Compound  Space group  Theory  Result
Ca2AlRhO5  Cmc21  HSE06  computed least direct gap 3.52 eV; computed band gap with spin-orbit coupling 3.44 eV
Ta4CoSi  P4/mcc  r²SCAN  computed band gap 0.00 eV
Mg3Zn  Cmcm  r²SCAN  electrons per atom (filled shells, Zn 3d) 10; band centre from the Fermi level (filled shells, Zn 3d) -7.58 eV
BiMg30VO32  P4/mmm  r2SCAN+U  electrons per atom (filled shells, O 2p) 5.5; band centre from the valence band top (filled shells, O 2p) -6.84 eV
K2In2B2P4O16(OH)2  P-1  r2SCAN shifted to the HSE06 gap  onset of direct absorption at 1 per μm 6.91 eV; computed onset above band gap 0.59 eV; onset of direct absorption at 10 per μm 7.63 eV; direct absorption at 589 nm 0.00 per μm; efficiency of an ideal solar cell 0.5 μm thick by direct absorption 0.0 %
β-tricopper antimonide  -  r²SCAN  plasma frequency 4.79 eV; rms Fermi velocity 7.14 ×10⁵ m/s; resistivity times mean free path 16.7 ×10⁻¹⁶ Ω m²
Y3Co4Ge13  Pm-3n  r²SCAN  states at the Fermi level 0.29 per eV per atom
BaSrZrO4  I4mm  r²SCAN  quadrupole coupling size (Sr) 39.8 MHz; highest NQR line (Sr) 6.64 MHz; field gradient Vzz (Zr) 0.064 ×10²¹ V/m²; field gradient's asymmetry (Zr) 0.00; quadrupole coupling size (Zr) 0.274 MHz; highest NQR line (Zr) 0.082 MHz